Calculated properties

Formula & Space group & System & Functional & Result \\
\hline
NaTc12Br25 & P-1 & interstitial H & r2SCAN+rVV10, against HSE06's band edges & deepest defect level measured from the nearest band edge 0.33 eV; position of the defect's donor level below E_CBM 0.33 eV; defect acceptor level above the valence band edge 1.56 eV; formation energy of H_i⁺ at the VBM -0.06 eV \\
SnWO₄ & Pnna, No. 52 & interstitial Co & r2SCAN, against HSE06's band edges & deepest defect level measured from the nearest band edge 0.86 eV \\
Ag2S3 & Fdd2 & P on S's site & r2SCAN+rVV10, against HSE06's band edges & deepest defect level measured from the nearest band edge 0.43 eV; position of the defect's donor level below E_CBM 1.55 eV; defect acceptor level above the valence band edge 0.43 eV; classical capture barrier 1.68 eV; acceptor-related photoluminescence band maximum ħω_max 1.10 eV \\
LaY₃O₆ & Ia3̄, No. 206 & interstitial Mg & r2SCAN, against HSE06's band edges & deepest defect level measured from the nearest band edge 1.21 eV \\
BaSr₂O₃ & P3̄m1, No. 164 & Na replacing Sr & r2SCAN, against HSE06's band edges & deepest defect level measured from the nearest band edge 0.82 eV; defect acceptor level above the valence band edge 0.82 eV \\
Mg₃P₂ & P3̄m1, No. 164 & Ge replacing P & r2SCAN+rVV10, against HSE06's band edges & deepest defect level measured from the nearest band edge 0.52 eV; ionisation energy ΔED of the germanium donor 1.72 eV; Ge acceptor level above the valence band maximum 0.52 eV \\
minium (Pb₃O₄) & - & interstitial Ga & r2SCAN, against HSE06's band edges & deepest defect level measured from the nearest band edge 0.99 eV \\
ZnAl₂GeN₄ & I4̄2m, No. 121 & interstitial Mg & r2SCAN, against HSE06's band edges & deepest defect level measured from the nearest band edge 0.65 eV \\
GaAlSb₂ & P4̄m2, No. 115 & interstitial H & r2SCAN+rVV10, against HSE06's band edges & deepest defect level measured from the nearest band edge 0.42 eV; position of the defect's donor level below E_CBM 0.68 eV; defect acceptor level above the valence band edge 0.42 eV; formation energy of H_i⁺ at the VBM 1.51 eV \\
Ga₂SiS & I4̄2d, No. 122 & Zn replacing Ga & r2SCAN, against HSE06's band edges & deepest defect level measured from the nearest band edge 0.36 eV; acceptor transition level of the dopant relative to the valence-band maximum 0.36 eV \\
NaNbS₂ & P6₃/mmc, No. 194 & interstitial H & r2SCAN+rVV10, against HSE06's band edges & deepest defect level measured from the nearest band edge 0.23 eV; position of the defect's donor level below E_CBM 0.23 eV; defect acceptor level above the valence band edge 1.14 eV; formation energy of H_i⁺ at the VBM 0.99 eV \\
Bi₃O₂Se₃ & I4/mmm, No. 139 & interstitial Fe & r2SCAN+rVV10, against HSE06's band edges & deepest defect level measured from the nearest band edge 0.34 eV \\